Simulation summary

## glassy Ga2O3, O atom (bonded to 3 Ga at 1.82 to 2.01 Å), defect-free, melt-quenched sample 7
HSE06 on r2SCAN geometries results
remark: such values missed their lab check; a learned potential made the glass
quadrupole coupling C_Q of ¹⁷O: 6.39 MHz

## the reaction CH3OH* → CH2OH* + H* on Rh(111) precovered with 1.9 (EtCp) per nm², 1.57 nm² cell
optB88-vdW//rev-vdW-DF2 results
remark: the same calculation in rev-vdW-DF2 missed its lab check on clean surfaces' barriers; it binds differently on the clean surface; the clean surface's cell may differ in width
energy of the transition state less that on the clean surface, both relative to the gas: 0.24 eV

## a-InGaZnO (In:Ga:Zn = 1:3:2), Ga atom (bonded to 4 O; 3.67 Å from the defect) at an O vacancy holding one H (charge +1; as H on metal; the missing O was bonded to 1 Ga and 3 Zn; nearest metals Zn at 1.9 Å, Zn at 1.9 Å, Ga at 2.4 Å, Zn at 3.0 Å and Ga at 3.4 Å)
DFT (r2SCAN) results
remark: not checked against measurements; a learned potential made the glass; without the cell's charged background, about 0.2 eV higher per unit of positive charge; with the core hole its sign may differ
initial-state Ga 1s binding-energy shift (relative to its element's mean in the defect-free film): 0.18 eV
initial-state Ga 1s binding-energy shift (relative to the same atom without the defect): 0.06 eV

## pyrrole adsorbed on bare monoclinic HfO2(-111), molecularly adsorbed at 0.76 per nm²
rev-vdW-DF2//r2SCAN+rVV10 results
adsorption energy (negative if bound): -1.11 eV

## Ge vacancy near the SiO2/strained Si0.75Ge0.25(110) interface (in-plane lattice parameter of Si), d = 2.8 Å from interface 1 into Si0.75Ge0.25, NN: 4 Si
DFT (r2SCAN) results
remark: one site in one model; one charge is only metastable; the defect moves or rebonds away from this site; includes a wider rearrangement of the stack; not converged with the cell's size; the same calculation in HSE06 missed its lab check
transition level above valence band of Si0.75Ge0.25 (+2/0): -0.31 eV

## initially bare Ge(100), with buckled dimers (p(2×2)), then modified (added HBr: 4.7 per nm²), recoil ejection of Br from the surface, kick along the outward normal to the Br atom, which has 1 Br-Ge bond to the surface and is outermost, 1.28 nm² cell at 0 K
r2SCAN molecular dynamics results
remark: this method missed its lab check on differences between elements' cohesive energies; from the kinematics of one elastic head-on hit from behind, so not a sputtering threshold
minimum He ion energy to give the threshold recoil: 21.5 eV
minimum Ne ion energy to give the threshold recoil: 6.06 eV
minimum Ar ion energy to give the threshold recoil: 4.39 eV
minimum Kr ion energy to give the threshold recoil: 3.90 eV
minimum Xe ion energy to give the threshold recoil: 4.15 eV
minimum electron energy to give the threshold recoil: 126 keV

## interstitial H near the interface of amorphous Al2O3 on amorphous Si3N4, 4.6 Å into the amorphous Al2O3 from interface 1, bonded to 1 O at charge +1, bonded to 1 Al at charge -1, Fermi level at the VBM of amorphous Si3N4, against H2 molecules
DFT (r2SCAN) results
remark: one site in one model; not checked against measurements
formation energy (charge -1): 0.81 eV

## In-Zn-O in the amorphous phase (In:Zn at. ratio 1:5), O atom (of a hydroxyl; neighbours Zn at 1.97 Å (which has 4 O), Zn at 2.01 Å (4 O), Zn at 2.06 Å (4 O); H at 1.006 Å; 1.01 Å from the defect) at interstitial H (charge +1; as a hydroxyl; nearest metals Zn at 2.2 Å, Zn at 2.3 Å, Zn at 2.4 Å, Zn at 2.5 Å and Zn at 2.6 Å)
LAK on r2SCAN geometries results
remark: such values missed their lab check; a learned potential made the glass
quadrupole coupling C_Q of ¹⁷O: -3.53 MHz
field-gradient asymmetry η: 0.43